Calculated properties

Calculations on the (110) surface of ScPdAuZn (F-43m) (11.3 Å film) with HSE06 hybrid DFT (remark: doubtful: it includes the strain energy of another functional's geometry) yield a surface energy per unit area of 1.2 J m⁻².
With HISS, we obtain for the (100) surface of Cu2SiSe3 (Cmc21) (17.2 Å film) (remark: doubtful: it includes the strain energy of another functional's geometry) a surface energy per unit area of 0.2 J m⁻².
With SCAN+rVV10, we obtain for the (110) facet of Ti3V (Cmcm) (film 10.8 angstroms in thickness) (remark: doubtful: it includes the strain energy of another functional's geometry) a surface energy per unit area of 2.4 J m⁻².
Calculations on the (110) surface of C54 TiGe2 (Fddd) (8.6 Å film) with PET-MAD-S 1.6 (machine-learned potential) yield a surface energy per unit area of 1.8 J m⁻².
Calculations on the (110) facet of CaP3 (C2/m) (film 10.6 angstroms in thickness) with DFT (PBEsol) yield a surface energy per unit area of 0.9 J m⁻².
Calculations on the (101) facet of ScW (P4/nmm) (film 11.8 angstroms in thickness) with HSE06 hybrid DFT (remark: doubtful: it includes the strain energy of another functional's geometry) yield a surface energy per unit area of 2.2 J m⁻².
Calculations on the (11-20) facet of In2Ga2P3As (P3m1) (film 4.0 angstroms in thickness) with r2SCAN+D3(BJ) yield a surface energy per unit area of 0.6 J m⁻².
Calculations on the (100) facet of CeRuAsO (P4/nmm) (film 6.1 angstroms in thickness) with MACE-MPA-0 (machine-learned potential) yield a surface energy per unit area of 1.4 J m⁻².
With DFT (PBEsol), we obtain for the (100) facet of TiIrCoGe (I-4m2) (film 3.8 angstroms in thickness) a surface energy per unit area of 2.1 J m⁻².
With HSE06 hybrid DFT, we obtain for the (100) facet of SrPdAuAs2 (P4/nmm) (film 8.9 angstroms in thickness) (remark: doubtful: it includes the strain energy of another functional's geometry) a surface energy per unit area of 0.7 J m⁻².
With GAM, we obtain for the (001) facet of Hf3TiIn (Cmcm) (film 6.5 angstroms in thickness) (remark: doubtful: it includes the strain energy of another functional's geometry) a surface energy per unit area of 2.0 J m⁻².
With DFT-LDA, we obtain for the (101) facet of TiZn (P4/mmm) (film 18.0 angstroms in thickness) (remark: doubtful: it includes the strain energy of another functional's geometry) a surface energy per unit area of 2.1 J m⁻².
Calculations on the (10-10) facet of TiNi2Si6 (P-3m1) (film 9.6 angstroms in thickness) with PET-OMat-S (machine-learned potential) yield a surface energy per unit area of 1.4 J m⁻².
With r2SCAN+D3(BJ), we obtain for the (001) facet of aragonite CaCO3 (Pnma) (film 15.9 angstroms in thickness) a surface energy per unit area of 0.9 J m⁻². When CaCO3 (R-3c) is measured, the surface energy is 0.23 J/m² (single crystal, solid-vapour).
With HSE06 hybrid DFT, we obtain for the (110) surface of MgS2 (Pa-3) (8.6 Å film) a surface energy per unit area of 0.8 J m⁻².
With DFT-LDA, we obtain for the (010) facet of MgCdSSe (Cm) (film 10.4 angstroms in thickness) (remark: doubtful: it includes the strain energy of another functional's geometry) a surface energy per unit area of 0.5 J m⁻².